Calculated properties

## BaAgCuSiTe4 (space group P31), temperature: 400
Boltzmann equation in the hybrid HSE06 results
orientationally averaged κph at T = 400 K from the BTE with HSE06 force constants: 0.46 W m-1 K-1
HSE06-BTE phonon thermal conductivity at 400 K, minimised over all directions: 0.43 W m-1 K-1
ratio of maximum to minimum directional lattice thermal conductivity at 400 K from the Boltzmann transport equation with HSE06: 1.08
average fractional linewidth Γ/ω at T = 400 K from the HSE06 phonon BTE: 7.24 %
relative weight of the Wigner coherence term in κ_lat at 400 K (BTE with the HSE06 hybrid functional): 35.65 %

## ZnGa2GeP4 (space group I-42m), temperature: 400
Boltzmann equation in the hybrid HSE06 results
orientationally averaged κph at T = 400 K from the BTE with HSE06 force constants: 39.86 W m-1 K-1
HSE06-BTE phonon thermal conductivity at 400 K, minimised over all directions: 39.85 W m-1 K-1
ratio of maximum to minimum directional lattice thermal conductivity at 400 K from the Boltzmann transport equation with HSE06: 1.00
average fractional linewidth Γ/ω at T = 400 K from the HSE06 phonon BTE: 0.90 %
relative weight of the Wigner coherence term in κ_lat at 400 K (BTE with the HSE06 hybrid functional): 1.00 %